Calculated properties

compound & case & method & remark & result \\
\hline
a bilayer of GaSe-type Ga2SeTe (Se-Ga-Ga-Te from the bottom) on GaSe-type Ga2SeTe (Te-Ga-Ga-Se from the bottom) in AbbA CbbC stacking & sites lettered from the bottom, anions in capitals & rev-vdW-DF2 & not checked against measurements & calculated band gap 0.87 eV \\
hydroxylated monoclinic HfO2(-111), with 2.3 terminal OH, 2.3 bridging OH and 2.3 H2O per nm² & surface Hf atom (bonded to 7 O, and to O of the adsorbate; 2.3 Å below the adsorbate-free surface's top heavy atom) beside adsorbed atomic O, coverage 0.76 per nm² & HSE06 ΔSCF on r2SCAN+rVV10 geometries & its lab check passed, but had no case like this; its calibration, in a metal, may not carry over; less sure for a transition metal in a compound & core-level Hf 4f7/2 binding energy (from the vacuum level of the adsorbate-free surface, calibrated to one measured line) 21.14 eV \\
clean β-Si$_{3}$N$_{4}$(0001) surface & F atom (in BF2; bonded to B, and to Si of the surface) of reacted BF3 (split into BF2 (on N and Si) and F (on Si)), coverage = 0.67/nm2 & r2SCAN+rVV10 & the surface is metastable, as it has a lower form; other products may be lower & bond length F-B 1.44 Å; bond length F-Si (to the surface) 1.84 Å; height above the adsorbate-free surface's top heavy atom 0.9 Å \\
TMS-functionalized α-cristobalite SiO$_{2}$(101) with 2.4 O-TMS and 2.4 OH per nm² & O atom (in a molecule with no bond to the surface; bonded to C; accepting an H bond from O) of intact adsorbed CF3COOH, coverage = 0.61/nm2 & r2SCAN on r2SCAN+rVV10 geometries & one of several forms of this termination; at best metastable, as a reacted form is lower & Bader charge of O (ground state) -1.19 e; Bader charge of O (with the core hole, counting its charge) -0.67 e; adsorbate's gain of Bader electrons with the core hole (which overstates the charge transfer) 0.09 \\